DFT results

PET-OMAD-S (machine-learned potential) gives AlGaNP in P3m1 (-1% equibiaxial strain in (101̄0)) a lowest Γ-point phonon frequency excluding acoustic modes (imaginary reported as negative) of 108.1 1/cm.